transition-state theory on optB88-vdW//r2SCAN+rVV10 gives tetrakis(dimethylamido)titanium adsorbed on SiOCH model surface of methylated a-SiO2 (2.8 Si-CH3/nm², 1.4 OH/nm²) (A = 1.45 nm² per cell) (remark: not checked against measurements; one patch of a glass that a learned potential made; the slab may have a lower form) a Arrhenius activation energy of molecular desorption (250 °C) of 1.06 eV, a log10 of the rate constant of molecular desorption in s⁻¹ (150 °C) of 6.7, a log10 of the rate constant of molecular desorption in s⁻¹ (250 °C) of 9.1, a log10 of the rate constant of molecular desorption in s⁻¹ (350 °C) of 10.8 and a log10 of the rate constant of molecular desorption in s⁻¹ (450 °C) of 11.9.